{"formula": "layered LiCoO2", "sg": "R-3m", "case": "+3.6% uniaxial strain along [1-100]", "xc": "SCAN0", "calculated bandgap energy [eV]": 5.63}
{"formula": "IrPSe", "sg": "Pmn2₁, No. 31", "case": "lattice parameters set to IrPTe values", "xc": "HSE06", "calculated bandgap energy [eV]": 1.19}
{"formula": "Ag5Pd", "sg": "R32", "case": "on the lattice of Ag5In", "xc": "HSE03", "calculated bandgap energy [eV]": 0.00}
{"formula": "tetragonal PdO", "sg": "P42/mmc", "case": "+3% uniaxial strain along [001]", "xc": "HSE06", "calculated bandgap energy [eV]": 0.83, "observed": "unstrained PdO (P42/mmc): band gap 1.0 eV"}
{"formula": "Ti2CuAg3", "sg": "P-6m2", "xc": "vdW-DF-cx", "calculated bandgap energy [eV]": 0.00}
{"formula": "ordered RaSr₀.₅Ca₀.₅Br₄", "sg": "C2/m, No. 12", "xc": "HISS", "calculated bandgap energy [eV]": 5.62}
{"formula": "HfPtS4", "sg": "P-3m1", "xc": "LDA", "calculated bandgap energy [eV]": 0.23}
{"formula": "ordered Ga₀.₇₅Al₀.₂₅P₀.₅As₀.₅", "sg": "Fmm2, No. 42", "case": "+3.6% shear, axes [010] and [001]", "xc": "r2SCAN+D3(BJ)-ATM", "calculated bandgap energy [eV]": 1.36}
{"formula": "Al₂Sc₆CO", "sg": "Fm-3m, No. 225", "xc": "HSEsol", "calculated bandgap energy [eV]": 0.00}
{"formula": "CuAgCa₂As₂", "sg": "P-6m2, No. 187", "xc": "r2SCAN0", "calculated bandgap energy [eV]": 1.44}
{"formula": "Hf₃S₄Se₂", "sg": "Cm, No. 8", "xc": "HSE06+D3(BJ)", "calculated bandgap energy [eV]": 1.33}
{"formula": "BaCuGa", "sg": "P4/nmm", "case": "on the lattice of BaPdGa", "xc": "HSE06", "calculated bandgap energy [eV]": 0.00}
{"formula": "NbScSrBaO₆", "sg": "Cm, No. 8", "case": "-0.5% biaxial strain parallel to (001)", "xc": "evGW@r2SCAN", "calculated bandgap energy [eV]": 5.32}
{"formula": "PtSnS₃Se", "sg": "P3m1, No. 156", "xc": "HSE06+D3(BJ)", "calculated bandgap energy [eV]": 1.15}
{"formula": "SnGaZn₂Au₄La₂", "sg": "C222, No. 21", "xc": "r2SCAN", "calculated bandgap energy [eV]": 0.00}
{"formula": "ordered PtSSe₀.₅Te₀.₅", "sg": "P3m1, No. 156", "xc": "r2SCAN+rVV10", "calculated bandgap energy [eV]": 0.00}
{"formula": "BaY2Se3", "sg": "P-3m1", "case": "on the lattice of BaLa2Se3", "xc": "optB86b-vdW", "calculated bandgap energy [eV]": 0.00}
{"formula": "NiAs-type BaO", "case": "-3% biaxial strain parallel to (11-20)", "xc": "sX-LDA", "calculated bandgap energy [eV]": 3.48, "observed": "unstrained BaO (Fm-3m): band gap 4.2 eV (single crystal)"}
{"formula": "In₂CuAgAu₂", "sg": "C2, No. 5", "xc": "HSE06", "calculated bandgap energy [eV]": 0.00}
{"formula": "AgRuMo₅Ti", "sg": "Pmm2, No. 25", "xc": "rev-vdW-DF2", "calculated bandgap energy [eV]": 0.00}
{"formula": "MgSc2SeSTe2", "sg": "P1", "case": "on the lattice of MgIn2SeSTe2", "xc": "RS-DDH", "calculated bandgap energy [eV]": 2.43}
{"formula": "In₃Mg", "sg": "Fmmm, No. 69", "xc": "TM", "calculated bandgap energy [eV]": 0.00}
{"formula": "NiRh₃Ca₂", "sg": "R-3m, No. 166", "case": "uniaxial ε_[1-100] = +2%, ε⊥ = 0", "xc": "HSE06", "calculated bandgap energy [eV]": 0.00}
{"formula": "Ta2Mo3VC3", "sg": "P3m1", "case": "on the lattice of Ta2Nb3VC3", "xc": "r2SCAN", "calculated bandgap energy [eV]": 0.00}
{"formula": "CoV₃Hf₂", "sg": "R-3m, No. 166", "xc": "HSEsol", "calculated bandgap energy [eV]": 0.00}
{"formula": "MgLiRbO₂", "sg": "C2/m, No. 12", "xc": "HSE06", "calculated bandgap energy [eV]": 4.95}
{"formula": "V₂ZrB₂", "sg": "I4/mmm, No. 139", "xc": "TM", "calculated bandgap energy [eV]": 0.00}
{"formula": "NbLi₃S₃Te", "sg": "R3m, No. 160", "case": "+2% biaxial strain parallel to (0001)", "xc": "PBEsol+DMFT", "calculated bandgap energy [eV]": 2.32}
{"formula": "SnClI", "sg": "Pnma", "xc": "GLLB-SC", "calculated bandgap energy [eV]": 3.88}
{"formula": "MnBaAs", "sg": "P4/nmm, No. 129", "xc": "HSE06", "remark": "doubtful: it relaxed to a cell whose proportions differ from the given one's by over 8%", "calculated bandgap energy [eV]": 0.00}
{"formula": "ZnPb₅S₅Te", "sg": "Cm, No. 8", "xc": "PBEsol", "calculated bandgap energy [eV]": 0.79}
{"formula": "Be₃MgP₂N₆", "sg": "P1, No. 1", "xc": "HSE06", "calculated bandgap energy [eV]": 6.25}